Simulation summary

At the LDA level, MoNiCuAl (space group F-43m) (same cell size and shape as TiNiCuAl) shows a net spin moment of 0.0 Bohr magnetons per atom.

At the BLYP level, SrCuGa2Sn (space group Imm2) shows an atomic volume of 24 Å3/atom.

According to BEEF-vdW, Ag4Cd2InGa (space group Cmmm) has a formation enthalpy of 0.0 eV/atom.

At the PBEsol level, c-Zr3N4 (biaxially strained by -2% in the (001) plane) (remark: without LO-TO splitting) shows a highest optical phonon frequency at Γ of 676 cm^-1.

According to PBEsol, CuPd2Sn (space group Fm-3m) has an average DOS within approximately ±0.2 eV of the Fermi level of 0.390 states/eV per atom and a Fermi-surface average of vF of 8.992 10⁵ m/s.

According to HSE06, InAlN2 (space group Pmc2_1) (biaxially strained by -1.6% in the (010) plane) has a calculated minimum vertical band gap of 2.581 eV. As measured, Al0.5In0.5N (alloy, wurtzite, P63mc) has an optical gap of 2.56 eV (film, sputtered on sapphire, degenerate n-type 10^20-10^21 cm-3, Burstein-Moss shifted).

According to r²SCAN+D4, AlB3AsSb3 (space group Pmm2) has an atomic volume of 19 Å3/atom.

According to r²SCAN, Sr3SiO5 (space group P-43m) (remark: doubtful) has a hole eff. mass (directional harmonic avg.) of 1.385 m0.

At the r²SCAN+D3(BJ)+SOC level, LiYSn2 (space group I4/mmm) shows a calculated Eg of 0.0 eV.

According to MACE-MPA-0 (machine-learned potential), Ga2GeS (space group I-42d) has an atomic volume of 23 Å3/atom.

According to r²SCAN, InGa4As4P (space group Imm2) has an electron effective mass of 0.06 m0.

At the HSE06 level, Pb3Mg2S3Se2 (space group R3m) shows a mass per unit volume of 6.385 g/cm^3, a mean NN distance of 2.814 Å, an a-axis lattice constant of 4.052 Å, a c of 50.73 Å and an average distance from the Mg site to its 6 nearest neighbors of 2.742 Å.

At the PBEsol level, Sc2HfAlN (space group P4/mmm) shows a formation enthalpy of -1.1 eV/atom.

At the r²SCAN level, Tl2PtCl6 (space group Fm-3m) shows an a-axis lattice constant of 9.844 Å, a mass per unit volume of 5.685 g/cm^3, a mean NN distance of 2.586 Å and a mean shortest distance from Cl to any other atom of 2.330 Å. In the lab, Tl2PtCl6 (Fm-3m) shows a = 9.775 Å (K2PtCl6 type) and a density of 5.76 g/cm³ (290 K).

According to SevenNet-0 (machine-learned potential), In5NP4 (space group R3m) (+1.5% uniaxial strain along [0001]) has an atomic volume of 24 Å3/atom.

According to SevenNet-l3i5+D3(BJ) (machine-learned potential), Li2TeSeO6F2 (space group Cm) has a formation enthalpy of -1.3 eV/atom.

At the HSE06 level, LiCuP2 (space group C2/m) shows a mass per unit volume of 3.047 g/cm^3, a mean NN distance of 2.315 Å, an a-axis lattice constant of 8.914 Å, a b lattice parameter of 3.235 Å, a c of 5.585 Å and a conventional-cell β of 116.3 degrees.

At the Hartree-Fock level, chalcopyrite MgGeAs2 shows an atomic volume of 25 Å3/atom.

At the LDA level, ScZrRuPt (space group F-43m) shows a formation enthalpy of -0.9 eV/atom.

At the optPBE-vdW level, Na2ScInBr6 (space group R3) shows a lowest zone-center optical phonon frequency (negative if imaginary) of 36.60 cm^-1.

According to rMS-RPBEl, Sc4Sb3S (space group Cmmm) has an average DOS within approximately ±0.2 eV of the Fermi level of 0.308 states/eV per atom.

At the SOGGA level, defect chalcopyrite CdGa2Te4 (remark: doubtful: it includes the strain energy of another functional's geometry) shows a formation enthalpy of -0.3 eV/atom.

At the LDA level, YTiBr2Cl4 (space group P1) shows a net spin moment of 0.1 Bohr magnetons per atom.

At the PET-OMat-S (machine-learned potential) level, TlCuHfSe3 (space group Cmcm) shows an atomic volume of 24 Å3/atom.